First-principles data

crystal	symmetry	functional	total magnetic moment per atom [μ_B/atom]
tetragonal KCd<sub>2</sub>InTe<sub>4</sub>	I-42m, no. 121	PBE	0.00
Ca4ZnO5	P3m1	HSE06	0.00
rhombohedral SrSiF<sub>6</sub>	R-3m, no. 166	PBE	0.00
cubic ScPt<sub>2</sub>	Fd-3m, no. 227	r2SCAN	0.00
rhombohedral MgCN<sub>2</sub>	R-3m, no. 166	PBE	0.00
triclinic Cu<sub>2</sub>ZnTcO<sub>6</sub>	P-1, no. 2	r²SCAN+rVV10	0.10
rhombohedral Li<sub>2</sub>PtI<sub>6</sub>	R-3, no. 148	optB86b-vdW	0.00
CsAgH2	I-42d	r2SCAN	0.00
orthorhombic K<sub>5</sub>Ag<sub>3</sub>O<sub>4</sub>	Fmm2, no. 42	r2SCAN	0.00
monoclinic Fe<sub>3</sub>O<sub>5</sub>	C2/c, no. 15	r²SCAN+U	0.50
cubic Ba<sub>2</sub>HgGe	Fm-3m, no. 225	r²SCAN+rVV10	0.00
monoclinic La<sub>2</sub>TeI<sub>4</sub>	P2<sub>1</sub>/m, no. 11	r²SCAN+D4	0.00
monoclinic FrCuF<sub>3</sub>	C2, no. 5	r2SCAN	0.00
colquiriite-type LiSrAlF<sub>6</sub>	-	HSE06	0.00
orthorhombic MnCr<sub>3</sub>O<sub>6</sub>	Ibca, no. 73	r2SCAN	0.70
orthorhombic Cs<sub>2</sub>Cd<sub>3</sub>Te<sub>4</sub>	Ibam, no. 72	r2SCAN	0.00